Simulation summary

crystal	symmetry	system	functional	surface energy γ [J/m2]
ScBi2S4Cl	C2/m	(010) surface, 5.9 Å film	DFT (PBEsol)	0.84
BaMn2C2	I4/mmm	(100) surface, 8.9 Å film	SevenNet-0 (machine-learned potential)	1.08